Simulation summary

We ran rev-vdW-DF2 on CH3NC(CH2)NCH3* dissociation to CH3NC(CH2)NCH2* + H* on Si-terminated RhSi(011), a MnP-type structure indexed with b < a < c (remark: this method missed its lab check) and found that its E_TS − E_IS, with the adsorbed reactant as initial state is 0.97 eV.
When the reaction Ru(C6H6)(tmm)* → Ru(tmm)* + C6H6* on Ru(0001) (tmm: trimethylenemethane) is calculated with RPBE//rev-vdW-DF2 (remark: the path may rise further; only an estimate, as no saddle converged; the reactant is unbound in this method, so this means little), the E_TS − E_IS, with the adsorbed reactant as initial state is 1.18 eV.